First-principles data

| crystal | symmetry | system | theory | remark | ΔEf [eV] |
|---|---|---|---|---|---|
| MgCu9Sn2 | C2/m | neutral copper on the tin site (Cu_Sn), relative to the pure elements, supercell of 36 atoms | r2SCAN meta-GGA | - | 0.31 |
| orthorhombic antiperovskite Ba3SiO | - | neutral silicon vacancy (V_Si), relative to the pure elements, supercell of 40 atoms | r2SCAN+D3(BJ)-ATM | - | 2.58 |
| Ti3Nb2Al2C3 | R3m | neutral carbon vacancy (V_C) (site 3 of 3), relative to the pure elements, supercell of 40 atoms | r2SCAN meta-GGA | - | 3.34 |
| Zn5S3Te2 | Cm | neutral Te-on-S antisite (site 1 of 3), 30-atom cell, from the pure elements | PET-OMat-S (machine-learned potential) | - | 0.70 |
| OsClBr3 | Cc | neutral Cl-on-Br antisite (site 2 of 3), 30-atom cell, from the pure elements | SevenNet-l3i5 (machine-learned potential) | doubtful: it includes the strain energy of another functional's geometry | -0.34 |
| NbWS4 | R3m | neutral tungsten on the niobium site (W_Nb) (site 2 of 2), relative to the pure elements, supercell of 36 atoms | rVV10 | - | 0.71 |
| In2Ga3P4As | Imm2 | neutral native phosphorus interstitial (P_i), relative to the pure elements, supercell of 30 atoms | DFT-LDA | doubtful: it includes the strain energy of another functional's geometry | 2.41 |
| HfIrGe | Pnma | neutral Ir interstitial, 24-atom cell, from the pure elements | SG4 | doubtful: it includes the strain energy of another functional's geometry | 3.98 |
| TiPd5Sb | P4/mmm | neutral palladium vacancy (V_Pd) (10-fold site), relative to the pure elements, supercell of 28 atoms | r2SCAN+D3(BJ) | doubtful: it includes the strain energy of another functional's geometry | 1.76 |
| NbRh2Al | P4/mmm | neutral Al vacancy, 32-atom cell, from the pure elements | DFT (PBEsol) | - | 3.80 |
| ZnInNO | Pca2_1 | neutral oxygen vacancy (V_O), relative to the pure elements, supercell of 32 atoms | HSE06 hybrid DFT | doubtful: it includes the strain energy of another functional's geometry | 3.98 |
| HfAuZn4 | P6/mmm | neutral Zn-on-Hf antisite, 36-atom cell, from the pure elements | DFT (PBEsol) | - | 1.55 |
| RbBe4As3 | P4/mmm | neutral Be vacancy, 32-atom cell, from the pure elements | HSE06 hybrid DFT | doubtful: it includes the strain energy of another functional's geometry | 1.44 |
| Hf2TaNbO8 | Cmm2 | neutral hafnium vacancy (V_Hf) (site 2 of 2), relative to the pure elements, supercell of 24 atoms | SCAN+rVV10 | doubtful: it includes the strain energy of another functional's geometry | 2.63 |
| Sc4IrZn3 | P4/mmm | neutral iridium vacancy (V_Ir), relative to the pure elements, supercell of 32 atoms | HSE06 hybrid DFT | doubtful: it includes the strain energy of another functional's geometry | 3.17 |
| LaYInGa | P4mm | neutral Y vacancy, 32-atom cell, from the pure elements | DFT (PBEsol) | - | 1.59 |